Calculations on Eu/In2AsP(110) with r²SCAN yield an interfacial energy of -3.33 J/m².
With r²SCAN, we obtain for Re on Si(111) an interfacial energy of 0.977 J/m².
Calculations on Ga/BP(110) with r²SCAN yield an interfacial energy of 1.34 J/m².
With r²SCAN, we obtain for ZrSi2/Ge(001) an interfacial energy of 0.723 J/m².
Calculations on PdSi/Ga2AsP(110) with r²SCAN yield an interfacial energy of 0.786 J/m².
Calculations on GdSi/Si(110), with segregated Se with r²SCAN yield an interfacial energy of 0.491 J/m².
Calculations on Sr on CdS(000-1) with r²SCAN yield an interfacial energy of -4.73 J/m².
With r²SCAN, we obtain for PtSi/GaSb(001) an interfacial energy of 0.470 J/m².
With r²SCAN, we obtain for NiGe/GaAs(001) an interfacial energy of 1.24 J/m².
With r²SCAN, we obtain for HfB2/InAs(001) an interfacial energy of 1.66 J/m².
Calculations on PdGe on CdZnTe2(110) with r²SCAN yield an interfacial energy of 0.686 J/m².
With r²SCAN, we obtain for PdSi/Si(111) an interfacial energy of 0.998 J/m².